Calculated properties

RPBE gives Cr on Mo's site next to a vacancy of Mo in Mo (Im-3m) (in the lowest form on its migration path) (remark: a rival form or path lies close; the same calculation in PBEsol missed its lab check) an Ω<sub>rel</sub> of -9.5 Å^3. rev-vdW-DF2 predicts that CCN on the Co/Si-terminated (100) surface of CoSi (remark: this method missed its lab check) has an E<sub>form</sub> (ref. CH<sub>4</sub>(g), NH<sub>3</sub>(g), H<sub>2</sub>(g)) of 4.24 eV. harmonic transition-state theory on optB88-vdW//rev-vdW-DF2 gives CHCCH_ads → CHC_ads + CH_ads on the Ni/Si-terminated (111) face of NiSi (areal density of preadsorbed Si = 10.4 nm⁻²) (lateral cell area: 1.16 nm²) (remark: the same calculation in rev-vdW-DF2 missed its lab check on clean surfaces' barriers; the surface itself rearranges) a log10 k<sub>f</sub>(200 °C) in s⁻¹ of -10.0, a log10 k<sub>f</sub>(300 °C) in s⁻¹ of -5.9, a log10 k<sub>f</sub>(400 °C) in s⁻¹ of -2.9 and a log10 k<sub>b</sub> (s⁻¹ per site, unit coverages) at 300 °C of -6.8. HSE predicts that interstitial palladium in h-boron nitride (using elemental reference phases for the atomic chemical potentials) (remark: a lower state may be missing; a hybrid suits this metal reservoir poorly; not checked against measurements) has a formation energy (E<sub>F</sub> = E<sub>g</sub>/2) of 2.90 eV, an equilibrium charge state for a mid-gap Fermi level of 0.00 e, a defect formation energy ΔH<sub>D</sub>,q (q = +2, E<sub>F</sub> = E<sub>V</sub>) of 1.31 eV, a defect formation energy ΔH<sub>D</sub>,q (q = +1, E<sub>F</sub> = E<sub>V</sub>) of 1.38 eV, a defect formation energy ΔH<sub>D</sub>,q (q = 0, E<sub>F</sub> = E<sub>V</sub>) of 2.90 eV and a defect formation energy ΔH<sub>D</sub>,q (q = -2, E<sub>F</sub> = E<sub>V</sub>) of 13.10 eV. r²SCAN predicts that the 11 non-hydroxyl O atoms (those within 4 Å of the defect) at interstitial H (charge +1; as a hydroxyl; nearest metals In at 2.4 Å, In at 2.7 Å, In at 2.8 Å, In at 2.9 Å and In at 3.3 Å) in non-crystalline In-Zn oxide of metal composition In:Zn = 2:1 (remark: not checked against measurements; a learned potential made the glass; without the cell's charged background, about 0.2 eV higher per unit of positive charge) has a site-averaged initial-state O 1s CLBE shift relative to the same sites without the defect of 0.09 eV. r2SCAN on HSE06 geometries gives interstitial H in Si2N2O (Cmc21) (charge 0, spin 1/2, about Cs symmetry, nucleus: N with 3 Si at 1.72 to 1.73 Å, 2.55 Å from the atom with the most spin, mean of 2 alike) (remark: this charge is never the stable one; in a test radical the isotropic part was over 25% off the all-electron value) a ¹⁴N isotropic hyperfine coupling constant of 7.32 MHz and a dipolar hyperfine coupling T of ¹⁴N (A∥ = A<sub>iso</sub> + 2T) of 2.25 MHz. PBE0-D3(BJ) on r2SCAN+rVV10 geometries predicts that the reaction Si-O + HF → Si-F + H-O of one molecule with one Si-O bond in H-containing amorphous SiOCN (11 at.% H, simulated as Si<sub>40</sub>O<sub>40</sub>N<sub>18</sub>C<sub>10</sub>H<sub>14</sub>) (for cleavage of one typical 1.66 Å bond between the Si under attack (bound to 2 O, 1 N, 1 C) and the departing O (bound to 2 Si, bond angle 120°)) (remark: the glass is a bond-switching model) has a calculated HOMO–LUMO gap at Γ of the initial molecule-free cell of 6.04 eV and a calculated E<sub>g</sub>(Γ) of the cell in the reactant complex of 6.04 eV. a collision-limit estimate on ωB97M(2)//PBE0-D3(BJ) gives the gas-phase reaction MoO2Cl2(OMe2) → MoO2Cl2 + Me2O (remark: not checked against measurements) a log10 k<sub>∞</sub> (s⁻¹), upper bound, 200 °C of 12.4. transition-state theory on HSE06-D3(BJ)//r2SCAN+rVV10 gives the reaction O-H* + MoOCl4 → O-MoOCl3* + HCl at a full inhibitor layer of (dimethylamino)trimethylsilane (bound by SiMe3(NMe2) + H* → SiC3H9* + C2H7N; 2.7 per nm²) on non-crystalline Al<sub>2</sub>O<sub>3</sub> with 7.2 surface OH groups per square nanometer (10 Pa gas pressure, 1.11 nm² cell) (remark: not checked against measurements; one patch of a glass that a learned potential made; the slab has a lower form; with estimated vibrations) a log10 of the net rate per site in s⁻¹ at 250 °C, for this reaction in the absence of competing ones of -5.7, a log10 of the net rate per site in s⁻¹ at 400 °C, for this reaction in the absence of competing ones of -4.6 and a log10 of the net rate per site in s⁻¹ at 550 °C, for this reaction in the absence of competing ones of -3.8. HSE06+D3(BJ)//r2SCAN+rVV10 gives a supported Ta_6 cluster on bare m-HfO<sub>2</sub>(-111) (unreacted with the surface) (remark: the same calculation in r2SCAN+rVV10 missed its lab check; the flat form isn't level) an energy of the heaped or upright form less the flat-lying form of -1.49 eV. transition-state theory on optB88-vdW//r2SCAN+rVV10 predicts that the reaction O-H* + AlHMe2 → O-AlHMe* + CH4 (AlHMe2 = hydridodimethylaluminium) on methylated a-SiO<sub>2</sub> representing SiOCH, with surface densities of 2.8 nm⁻² for Si-CH<sub>3</sub> and 1.4 nm⁻² for OH (10 Pa gas pressure, 1.45 nm² cell) (remark: r2SCAN+rVV10 missed its lab check on sticking probabilities; one patch of a glass that a learned potential made; the slab may have a lower form; with estimated vibrations) has a log10 of the net rate per site in s⁻¹ at 150 °C, for this reaction in the absence of competing ones of 4.5, a log10 of the net rate per site in s⁻¹ at 250 °C, for this reaction in the absence of competing ones of 4.4, a log10 of the net rate per site in s⁻¹ at 350 °C, for this reaction in the absence of competing ones of 4.0 and a log10 of the net rate per site in s⁻¹ at 450 °C, for this reaction in the absence of competing ones of 3.5. r2SCAN+rVV10//rev-vdW-DF2 gives CH<sub>4</sub>_ads on rhodium (211) (remark: the same calculation in rev-vdW-DF2 missed its lab check on binding energies; the slab's lower magnetic state isn't used) a harmonic Gibbs free energy of adsorption at 10 Pa and 200 °C of 0.52 eV, a harmonic Gibbs free energy of adsorption at 10 Pa and 300 °C of 0.70 eV and a harmonic Gibbs free energy of adsorption at 10 Pa and 400 °C of 0.87 eV. RPBE//rev-vdW-DF2 gives CH<sub>2</sub>NH<sub>2</sub>_ads on iridium (111) (remark: the same calculation in rev-vdW-DF2 missed its lab check) an E<sub>form</sub> (ref. CH<sub>4</sub>(g), NH<sub>3</sub>(g), H<sub>2</sub>(g)) of 0.82 eV. r2SCAN + T-matrix and Boltzmann transport gives an antimony-for-phosphorus substitution in zincblende gallium phosphide (neutral charge state) (remark: this method missed its lab check) a number density of defects degrading the 300 K lattice thermal conductivity by 10% of 2.1e+18 per cm³ and a number density of defects degrading the 300 K lattice thermal conductivity by 50% of 4.7e+19 per cm³. HSE gives Co on Zn's site in ZnInGaO4 (R3m) (remark: a charge may not be stable; this method missed its lab check) a max. stable charge state q of 2 e. r2SCAN-D4/SMD//B3LYP-D4 gives the aqueous cleavage of the Si-O bond of Si(OH)2-O in the ring Si(OH)2O(Si(OH)2O) (a cluster model of strained SiO2) by acid hydrolysis with H3O⁺ (microsolvated by 3 extra waters, 1 mol/L etchant, associative route) (remark: this method missed its lab check; the change with temperature is unreliable; the vibrations don't confirm a saddle; probably too high, as the hydronium must stay beside the bond) a log10(k<sub>Eyring</sub>/s⁻¹) per bond at 80 °C with 1 mol/L etchant of 5.0 and a log10(k<sub>Eyring</sub>/s⁻¹) per bond at 160 °C with 1 mol/L etchant of 4.6. HSE06 on r2SCAN geometries gives the SSSF (4,2) on (0001) in silicon carbide (SiC) (#186) (6H polytype, Zhdanov symbol read towards the Si-terminated face, out-of-plane strain of −3% (compressive), enthalpy at that constant stress) an electron potential energy discontinuity at the fault, positive if higher on the cation-face side of 0.000 eV. PBEsol + dilute-defect thermodynamics gives vanadium trialuminide (Al<sub>3</sub>V) (#139) (off-stoichiometric, +0.2 at.% Al, Strukturbericht D0_22) (remark: the same calculation in r2SCAN missed its lab check on diffusion in compounds) an E<sub>a</sub>,eff for V_Al-mediated diffusion along [001] at 300 °C (formation + migration) of 3.35 eV and an Arrhenius activation energy of D<sub>c</sub> for the V antisite-vacancy pair at 300 °C, including defect formation and migration of 6.20 eV. r2SCAN+rVV10 with HSE06 band edges predicts that a silicon-for-tin substitution in tetragonal tin monoxide (using elemental reference phases for the atomic chemical potentials) (remark: an unsure finite-size correction; not checked against measurements) has a formation energy (E<sub>F</sub> = E<sub>g</sub>/2) of 0.05 eV and an equilibrium charge state for a mid-gap Fermi level of 1 e. HSE predicts that Cu_ad on free-standing ML 2H-MoS<sub>2</sub> has a thermodynamically stable charge state with the Fermi level at mid-gap of 1 e, an upper limit of the stable charge-state range of 1 e and a smallest stable q (signed) of 0.00 e. r²SCAN gives HfO<sub>2</sub>:Ca (Pca2₁, 6.25% cation-site substitution, 3.12% of O sites vacant for charge balance) (fully relaxed (zero stress), one Hf<sub>30</sub>Ca<sub>2</sub>O<sub>62</sub> SQS realization, single ferroelectric domain, Voigt axes 1 ∥ long lattice vector and 3 ∥ P counted from fluorite) (remark: not checked against measurements) an elastic stiffness coefficient c11 (Voigt notation) of 353 GPa, an elastic stiffness coefficient c22 (Voigt notation) of 378 GPa, an elastic stiffness coefficient c33 (Voigt notation) of 384 GPa, an elastic stiffness coefficient c23 (Voigt notation) of 127 GPa, an elastic stiffness coefficient c13 (Voigt notation) of 109 GPa and an elastic stiffness coefficient c12 (Voigt notation) of 138 GPa. rev-vdW-DF2//r2SCAN+rVV10 gives the reaction [C2H3O2]* + MoO2Br2 → Br* + [C2H3O2]MoO2Br at a full inhibitor layer of acetic acid (bound by AcOH + NH2* → C2H3O2* + NH3; 4.3 per nm²), less one molecule per cell, on NH<sub>2</sub>/NH-terminated amorphous Si<sub>3</sub>N<sub>4</sub> (4.3 NH<sub>2</sub>/nm², 4.3 NH/nm²) (slab cell with a surface area of 1.16 nm²) (remark: not checked against measurements; its edge-sharing tetrahedra may be unusually reactive; one patch of a glass that a learned potential made; the slab has a lower form) a ΔE<sub>r</sub> for non-interacting reactants going to non-interacting products of 0.38 eV. transition-state theory on optB88-vdW//r2SCAN+rVV10 (no better than guessing on published processes) predicts that the initial uptake of triethylaluminium after the inhibitor aniline (100 Pa; a full layer wherever it stays) on clean tungsten (110) versus OH-terminated amorphous SiO<sub>2</sub> (4.1 OH/nm²) (gas-phase precursor at a pressure of 10 Pa) (remark: r2SCAN+rVV10 missed its lab check on sticking probabilities; first steps on ideal surfaces, not a film's selectivity; one patch of a glass that a learned potential made; the slab has a lower form; this approach missed its lab check on selectivity; uptake on W(110) may be too high) has a log10 uptake rate on W(110) minus log10 uptake rate on SiO<sub>2</sub> at 150 °C of 0.0 and a log10 uptake rate on W(110) minus log10 uptake rate on SiO<sub>2</sub> at 250 °C of 0.0. HSE06 on r2SCAN+rVV10 geometries predicts that a slab model of the tetragonal Hf<sub>0.5</sub>Zr<sub>0.5</sub>O<sub>2</sub> (110) surface (P42/nmc, free-standing, 6 cation layers) (indices based on a 3.6 × 3.6 × 5.2 Å unit cell, alternating Hf/Zr layers, 1 substitution(s) of 2 F for one O per 26 Å² on each side) (remark: not checked against measurements) has an energy of the parent bulk crystal relative to the bulk monoclinic (P21/c) phase of 124.8 meV per cation.